DFT results

tetragonal CuGaMg2S4 (I-42m) by r2SCAN → elastic tensor component C33 96.94 GPa, elastic tensor component C44 35.56 GPa, VRH Poisson's ratio 0.332, speed of sound (longitudinal, polycrystalline) 5.827 km s⁻¹, shear sound speed (polycrystalline) 2.920 km s⁻¹, Debye temperature (elastic) 356.0 K
trigonal Al2BaCaHg2 (P-3m1) by HSE06 → elastic tensor component C33 61.99 GPa, elastic tensor component C44 24.03 GPa, VRH Poisson's ratio 0.204, speed of sound (longitudinal, polycrystalline) 3.660 km s⁻¹, shear sound speed (polycrystalline) 2.233 km s⁻¹, Debye temperature (elastic) 244.3 K
hexagonal AsCdNa (P-6m2) by LDA → elastic tensor component C33 36.82 GPa, elastic tensor component C44 0.56 GPa, VRH Poisson's ratio 0.393
hexagonal CdMg3O4 (P-6m2) by PBEsol → elastic tensor component C33 210.4 GPa, elastic tensor component C44 72.85 GPa, VRH Poisson's ratio 0.350, speed of sound (longitudinal, polycrystalline) 6.567 km s⁻¹, shear sound speed (polycrystalline) 3.152 km s⁻¹, Debye temperature (elastic) 455.7 K
tetragonal AlBaSnZn2 (I4mm) by PBEsol → elastic tensor component C33 85.23 GPa, elastic tensor component C44 22.04 GPa, intraband plasma frequency ω_p (isotropic average) 4.630 eV, intraband plasma energy for polarisation parallel to the basal plane 4.744 eV, ω_p ∥ c 4.393 eV, ρ_0λ averaged over transport directions 17.68 10⁻¹⁶ Ω m²
rhombohedral Nb3Ti4 (R-3m) by PBEsol → elastic tensor component C33 183.5 GPa, elastic tensor component C44 17.04 GPa, VRH Poisson's ratio 0.412, speed of sound (longitudinal, polycrystalline) 5.065 km s⁻¹, shear sound speed (polycrystalline) 1.959 km s⁻¹, Debye temperature (elastic) 257.9 K
rhombohedral C3In2N6 (R32) by HSE06 → elastic tensor component C33 340.6 GPa, elastic tensor component C44 15.79 GPa, highest zone-center phonon frequency of the computed cell 2128 1/cm, VRH Poisson's ratio 0.368, speed of sound (longitudinal, polycrystalline) 6.049 km s⁻¹, shear sound speed (polycrystalline) 2.761 km s⁻¹
hexagonal AlC2Zr5 (P-6m2) by PBEsol → elastic tensor component C33 215.9 GPa, elastic tensor component C44 65.55 GPa, VRH Poisson's ratio 0.244, speed of sound (longitudinal, polycrystalline) 6.202 km s⁻¹, shear sound speed (polycrystalline) 3.607 km s⁻¹, Debye temperature (elastic) 458.3 K
hexagonal B8LuSc3 (P6/mmm) by HISS → elastic tensor component C33 425.3 GPa, elastic tensor component C44 202.5 GPa, mixing energy relative to ScB2 and LuB2 in the P6/mmm structure 9.082 meV per atom, VRH Poisson's ratio 0.105, speed of sound (longitudinal, polycrystalline) 9.580 km s⁻¹, shear sound speed (polycrystalline) 6.364 km s⁻¹
tetradymite-type Hf2PTe2 (R-3m) by rVV10 → elastic tensor component C33 54.64 GPa, elastic tensor component C44 17.27 GPa, VRH Poisson's ratio 0.249
tetragonal In3LaLu2 (P4/mmm) by PBEsol → elastic tensor component C33 84.48 GPa, elastic tensor component C44 51.65 GPa, VRH Poisson's ratio 0.307
hexagonal C2STa3 (P6_3/mmc) by PBEsol → elastic tensor component C33 404.7 GPa, elastic tensor component C44 205.8 GPa, VRH Poisson's ratio 0.258, speed of sound (longitudinal, polycrystalline) 6.014 km s⁻¹, shear sound speed (polycrystalline) 3.435 km s⁻¹, Debye temperature (elastic) 492.4 K